Fe3Co3Mg2C2 (P4mm), under uniaxial strain of -0.5% in the [110] direction by GGA-PBEsol → average lateral strain 0.142 %
WZ AlAs, under uniaxial strain of +0.75% in the [1-100] direction by DFT-LDA → average lateral strain -0.188 %
In4GaPAs4 (R3m), +1.2% uniaxial strain along [0001] by GGA-PBEsol → average lateral strain -0.275 %
ordered Hf0.4Zr0.2Ti0.4N (R-3m), under uniaxial strain of +1.5% in the [0001] direction by GGA-PBE → average lateral strain -0.426 %
CoAgNi (P3m1), under uniaxial strain of -1.5% in the [0001] direction by GGA-PBEsol (remark: doubtful) → average lateral strain 0.360 %
ordered Sn0.5Ge2.5N4 (R-3m), under uniaxial strain of +2% in the [1-100] direction by GGA-PBE → average lateral strain -0.390 %
BaHg2As2 (I4/mmm), under uniaxial strain of -2.4% in the [110] direction by GGA-PBEsol → average lateral strain 0.759 %
La3FeAl2O9 (P4/mmm), under uniaxial strain of +2% in the [001] direction by GGA-PBEsol → average lateral strain -0.494 %
Zn6S5Se (P-4m2), under uniaxial strain of +1.5% in the [110] direction by GGA-PBEsol → average lateral strain -0.558 %
2H-SnS2 (P-3m1), under uniaxial strain of +1% in the [1-100] direction by PBE+D3(BJ) → average lateral strain -0.284 %
hcp Tc, under uniaxial strain of -1.2% in the [1-100] direction by GGA-PBEsol → average lateral strain 0.388 %
ordered In0.5Ga0.5N (P3m1), under uniaxial strain of -1.5% in the [1-100] direction by GGA-PBE → average lateral strain 0.399 %
AlB2P3 (P3m1), under uniaxial strain of -1% in the [0001] direction by GGA-PBE → average lateral strain 0.161 %
Nb2Co3Ag (R-3m), under uniaxial strain of -1.5% in the [1-100] direction by GGA-PBE → average lateral strain 0.546 %
MnFe3Pd2Pt2 (P4mm), under uniaxial strain of -3.6% in the [001] direction by GGA-PBE → average lateral strain 1.524 %
V2InC (P63/mmc), under uniaxial strain of -1.5% in the [1-100] direction by GGA-PBEsol → average lateral strain 0.351 %
ZrPtSe4 (P-3m1), under uniaxial strain of -1% in the [11-20] direction by PBE+D3(BJ) → average lateral strain 0.269 %
ordered WSe0.25Te1.75 (P3m1), under uniaxial strain of -1% in the [1-100] direction by rev-vdW-DF2 → average lateral strain 0.193 %
MgZnHfSnO6 (R3), under uniaxial strain of +2.4% in the [0001] direction by r²SCAN → average lateral strain -0.603 %
CdSiCS (P3m1), under uniaxial strain of -0.5% in the [0001] direction by GGA-PBEsol → average lateral strain 0.111 %
VNbCB (R3m), under uniaxial strain of +3% in the [0001] direction by GGA-PBE → average lateral strain -0.780 %
MgInAlO4 (R3m), under uniaxial strain of +1% in the [1-100] direction by GGA-PBEsol → average lateral strain -0.328 %
TaMoC2 (P4/mmm), under uniaxial strain of +1% in the [110] direction by GGA-PBE → average lateral strain -0.170 %
rhombohedral BiFeO3 (R3c), under uniaxial strain of -0.5% in the [11-20] direction by GGA-PBE (remark: not the ground state) → average lateral strain 0.178 %
GaAl2Sb3 (P3m1), under uniaxial strain of +2.4% in the [0001] direction by GGA-PBE → average lateral strain -0.432 %
YAgGe (P-62m), -2% uniaxial strain along [11-20] by r²SCAN → average lateral strain 0.521 %
Li3Ti8O16 (P-4m2), under uniaxial strain of +3% in the [001] direction by GGA-PBEsol → average lateral strain -0.966 %
ordered Mg0.4Cd0.2Zn0.4O (R3m), under uniaxial strain of -1% in the [11-20] direction by GGA-PBE → average lateral strain 0.333 %
PdHfO3 (R-3), under uniaxial strain of +1% in the [0001] direction by GGA-PBE → average lateral strain -0.281 %
Pb3HgMgTe5 (R3m), +2.4% uniaxial strain along [0001] by GGA-PBE → average lateral strain -0.792 %
HfSiC2 (P3m1), under uniaxial strain of -1% in the [0001] direction by GGA-PBEsol → average lateral strain 0.341 %
ordered Hf0.5Zr0.5Si0.5Ge0.5O4 (I-4m2), under uniaxial strain of +3% in the [110] direction by GGA-PBE → average lateral strain -1.040 %